Calculated properties

* Ni3Ga2Al (space group P4/mmm, tetragonal), (110) face, 6.1 Å film: HSE06 work function Φ 4.76 eV
* NbW3Mo8 (space group Cmmm, orthorhombic), (010) face, 9.4 Å film: HSE06 (remark: doubtful: it includes the strain energy of another functional's geometry) surface energy σ 3.83 J m-2